First-principles data

1. adsorbate-free (0001) surface of the α polymorph of Al2O3, band of the antisymmetric C-H stretch of CH3 bonded to Si (the lower in wavenumber of 2 such; 2 modes per cell) at the reacting site after the step SiMe3(NMe2) → SiMe3* + NMe2*, 1.4 nm² cell: rev-vdW-DF2 (remark: such values missed their lab check in r2SCAN+rVV10; the product may have lower forms) harmonic vibrational frequency (intensity-weighted average) 3002 cm^-1
2. bare TiN(100) versus amorphous Si3N4 with 4.3 NH2 and 4.3 NH per nm², initial uptake of (2,4-dimethylpentadienyl)(ethylcyclopentadienyl)ruthenium after the inhibitor butanethiol (100 Pa; a full layer wherever it stays), precursor at 10 Pa: transition-state theory on r2SCAN+rVV10 (no better than guessing on published processes) (remark: this method missed its lab check on sticking probabilities; first steps on ideal surfaces, not a film's selectivity; one patch of a glass that a learned potential made; the limits are for a further step that takes 1 s or no time; the slab has a lower form; this approach missed its lab check on selectivity; uptake on Si3N4 may be too low; uptake on TiN(100) is rough) lower end of the estimated range of log10 of the TiN(100) versus Si3N4 uptake-rate ratio at 150 °C -83.5, upper bound on log10(r_TiN(100)/r_Si3N4) at 150 °C -75.8
3. Ag2Te2O7 [Imma], r2SCAN structure, axes a < c < b: r2SCAN+SOC (remark: its Fermi surface is small, so slight doping could change this greatly; it has a gap, or nearly one, in some functional, so may be no metal) resistivity–mean free path product for transport along a, constant-λ approximation 337 ×10⁻¹⁶ Ω m², ρλ along the b axis at constant λ 214 ×10⁻¹⁶ Ω m², ρ₀λ product along c (constant mean free path approximation) 391 ×10⁻¹⁶ Ω m², resistivity-mean free path product ρλ in the constant-λ approximation (from the orientationally averaged conductivity) 294 ×10⁻¹⁶ Ω m²
4. amorphous In-Ga-Zn oxide (In:Ga:Zn = 2:1:1), nearest metal to an H on metal at an O vacancy holding one H (charge +1): LAK ΔSCF on r2SCAN geometries (remark: not checked against measurements; a learned potential made the glass; some sites include a lasting rearrangement of the glass) site-to-site variation (1σ) in the In 3d core-level shift across the 7 sites where the atom in question is In 0.16 eV, site-to-site variation (1σ) in the Zn 2p core-level shift across the 6 sites where the atom in question is Zn 0.26 eV